DFT results

When VSnSe2 (No. 194) is calculated with r2SCAN, the ΔEf is -0.6 eV per atom.